First-principles data

The O self-interstitial (Oᵢ) in α-PbO2-type germanium oxide was studied in r2SCAN with HSE06 band edges (remark: further charges may be stable), where its ε(1+/0) − Ev equals 1.59 eV and its donor ionization energy (1+/0) equals 2.39 eV. Within PBE0, Zr on Sc's site next to a vacancy of Sc in cubic Sc2O3 in Ia-3 (remark: the host may rearrange around Zr_Sc–v_Sc(+2); the host may rearrange around Zr_Sc–v_Sc(+1)) is found to have an ε(2+/1+) − Ev of 1.06 eV. Within r2SCAN with HSE06 band edges, O at the As position (O_As) in AgAl₃As₂Se₂ in P4̄m2 is found to have an ε(1+/0) − Ev of 1.21 eV, a donor ionization energy (1+/0) of 0.86 eV, an acceptor ionization energy (0/1−) of 1.30 eV and an Ec − ε(0/1−) of 0.76 eV. Within PBE0, interstitial H (Hᵢ) in fluorite calcium difluoride is found to have an ε(1+/1−) − Ev of 6.43 eV. The Mg–P complex (Mg_Si–P_Si) in 4H-carborundum was studied in hybrid DFT (HSE06), where its ε(1+/0) − Ev equals 0.30 eV, its donor ionization energy (1+/0) equals 2.84 eV, its acceptor ionization energy (0/1−) equals 0.79 eV and its Ec − ε(0/1−) equals 2.35 eV. A Se vacancy defect (Vac_Se) in Cu₃NbSe₂S₂ in Cmm2 was studied in r2SCAN with HSE06 band edges, where its ε(1+/0) − Ev equals 1.06 eV, its donor ionization energy (1+/0) equals 1.25 eV, its acceptor ionization energy (0/1−) equals 2.05 eV and its Ec − ε(0/1−) equals 0.27 eV. Fe on Sr's site in cubic SrTiO3 in Pm-3m was studied in hybrid DFT (HSE06) (remark: further charges may be stable; The perfect crystal gains by a distortion that a defect or a carrier set off in another calculation, so it is probably unstable at 0 K, and these numbers are for the undistorted form), where its ε(2+/1+) − Ev equals 0.64 eV, its Ec − ε(2+/1+) equals 2.70 eV, its ε(1+/0) − Ev equals 1.98 eV and its donor ionization energy (1+/0) equals 1.35 eV. Within r2SCAN+rVV10 with HSE06 band edges, N at the Se position (N_Se) in InSbSe in Pm (site 1a at 0.6 0 0.86) is found to have an acceptor ionization energy (0/1−) of 0.27 eV and an Ec − ε(0/1−) of 1.09 eV. Within r2SCAN+rVV10 with HSE06 band edges, a Zn antisite on the In site (Zn_In) in AgZn₂InTe₄ in I4̄2m is found to have an acceptor ionization energy (0/1−) of 0.05 eV and an Ec − ε(0/1−) of 1.48 eV. Li at the Be position (Li_Be) in Ag₂BeGeSe₄ in I4̄ was studied in r2SCAN with HSE06 band edges, where its acceptor ionization energy (0/1−) equals 0.07 eV and its Ec − ε(0/1−) equals 1.62 eV. Within r2SCAN with HSE06 band edges, O vacancy in Ca3ZrSi2O9 in P21/c (site 4e at 0.34 0.61 0.02) is found to have an ε(2+/1+) − Ev of 3.84 eV, an Ec − ε(2+/1+) of 2.49 eV, an ε(1+/0) − Ev of 4.84 eV, a donor ionization energy (1+/0) of 1.49 eV, an acceptor ionization energy (0/1−) of 5.57 eV and an Ec − ε(0/1−) of 0.76 eV. Within DD-RSH-CAM, a K antisite on the Sn site (K_Sn) in K₃PaSn₂S₆ in C2/m is found to have an acceptor ionization energy (0/1−) of 0.02 eV and an Ec − ε(0/1−) of 2.63 eV.